Simulation summary

cubic Mo₃Sb (Pm3̄n) (under biaxial strain of +1% in the (001) plane) was studied in r2SCAN meta-GGA, where its density ρ equals 10.15 g/cc, its mean NN distance equals 2.626 Å, its shortest bond length from Sb to its first coordination sphere equals 2.840 Å, its maximum first-shell Sb–neighbour separation r_max equals 2.875 Å and its lattice strain perpendicular to the (001) planes equals -0.680 %.
Within r2SCAN meta-GGA, rhombohedral Sr₃Cr₂C₈ (R3̄m) is found to have a density ρ of 4.001 g/cc, a mean NN distance of 1.830 Å, a unit cell dimension a of 4.843 Å, a cell length c of 28.38 Å and a mean first-shell distance at the C site of 1.536 Å.
Within rev-vdW-DF2, trigonal Ti₃VSe₈ (P3̄m1) is found to have a density ρ of 5.456 g/cc, a mean NN distance of 2.539 Å, a unit cell dimension a of 3.490 Å, a cell length c of 23.84 Å and an avg. NN distance at the V site (6 neighbors) of 2.514 Å.
Within DFT (PBEsol), NaCl-type cesium hydride is found to have a density ρ of 3.642 g/cc, a mean NN distance of 3.125 Å, a unit cell dimension a of 6.251 Å and an avg. NN distance at the Cs site (6 neighbors) of 3.125 Å. When it is measured, the density is 3.42 g/cm³ (cubic, 298 K) and a = 6.376 Å (rock salt, X-ray diffraction).
Within DFT (PBEsol), rhombohedral CdCr₂VO₆ (R3) is found to have a density ρ of 5.891 g/cc, a mean NN distance of 1.950 Å, a unit cell dimension a of 5.096 Å, a cell length c of 13.66 Å and an avg. NN distance at the V site (6 neighbors) of 1.949 Å.
tetragonal ScNbO₄ (scandium niobate) (I4₁/amd) was studied in r2SCAN meta-GGA, where its density ρ equals 4.280 g/cc, its mean NN distance equals 1.882 Å, its unit cell dimension a equals 6.895 Å, its cell length c equals 6.589 Å and its avg. NN distance at the Sc site (8 neighbors) equals 2.312 Å.
MnGe2 (P4/mmm) (spins alternating (100) planes) was studied in DFT (PBEsol), where its density ρ equals 7.688 g/cc and its mean NN distance equals 2.468 Å.
Within r2SCAN meta-GGA, rhombohedral PdHgF₆ (R3̄) is found to have a density ρ of 6.328 g/cc, a mean NN distance of 1.970 Å, a unit cell dimension a of 5.100 Å, a cell length c of 14.71 Å and an avg. NN distance at the Pd site (6 neighbors) of 1.922 Å. In experiments on it, a = 5, c = 14.2 Å (powder).
Within r2SCAN meta-GGA, diamond-cubic Ge (Fd-3m) is found to have a density ρ of 5.276 g/cc, a mean NN distance of 2.458 Å, a unit cell dimension a of 5.676 Å and an avg. NN distance at the Ge site (4 neighbors) of 2.458 Å. When Ge (Fd-3m) is measured, the density is 5.32 g/cm³ (fcc, 293 K) and a = 5.658 Å (diamond, table headed low temperature).
Within DFT (PBEsol), chalcopyrite CuGaS2 (I-42d) is found to have a density ρ of 4.482 g/cc, a mean NN distance of 2.276 Å, a unit cell dimension a of 5.283 Å, a cell length c of 10.48 Å and an avg. NN distance at the Cu site (4 neighbors) of 2.270 Å. As measured, CuGaS2 (I-42d) has a density of 4.35 g/cm³ (gallite, calculated from X-ray cell) and a = 5.36, c = 10.49 Å (chalcopyrite, 298 K).
Within HSE06 hybrid DFT, cubic Pb₇SnSe₈ (Fm3̄m) (under biaxial strain of +1% in the (001) plane) is found to have a density ρ of 7.713 g/cc, a mean NN distance of 3.066 Å, a shortest bond length from Se to its first coordination sphere of 3.039 Å, a maximum first-shell Se–neighbour separation r_max of 3.137 Å and a lattice strain perpendicular to the (001) planes of -0.203 %.
Within r2SCAN meta-GGA, cubic TaNi₂ (Fd3̄m) is found to have a density ρ of 13.10 g/cc, a mean NN distance of 2.510 Å, a unit cell dimension a of 6.714 Å and an avg. NN distance at the Ni site (6 neighbors) of 2.374 Å.